DFT results

Calculations on LaAuGe (space group P63mc) with DFT (PBEsol) (remark: doubtful: the average over energy may be far from the value at the Fermi level itself, and can even change the other way) yield a DOS within ~0.2 eV of EF of 0.404 states/eV per atom.
Calculations on tetragonal CoPtAs (cobalt platinum arsenide) (space group P4/nmm, no. 129) with hybrid DFT (HSE06) (remark: doubtful: the cells may be in different spin or electronic states, so their differences needn't come from the stated change) yield a DOS within ~0.2 eV of EF of 0.218 states/eV per atom.
Calculations on TaW3 (space group Immm) (+3% biaxial strain in the (100) plane) with DFT-LDA yield a DOS within ~0.2 eV of EF of 0.424 states/eV per atom and an average Fermi velocity of 7.186 10⁵ m/s.
With DFT-LDA, we obtain for tetragonal intermetallic ScTa₂Sn₄ (space group I4/mmm, no. 139) a DOS within ~0.2 eV of EF of 0.719 states/eV per atom.